First-principles data

Task: estimate the DFT-HSE06 result for I_O in Al2HfO5 glass (remark: this method missed its lab check; a learned potential made the glass; only 2 of 6 sites gave a value).
Answer: SD of vertical charge transition level from E_VBM across defect sites (q: 0 → -1) 0.47 eV

Task: estimate the DFT-HSE06 result for Pt_Si in SiN1.333 glass (remark: this method missed its lab check in oxides; a learned potential made the glass; only 3 of 6 sites gave a value).
Answer: SD of vertical charge transition level from E_VBM across defect sites (q: +1 → 0) 0.86 eV and SD of vertical charge transition level from E_VBM across defect sites (q: -1 → 0) 0.21 eV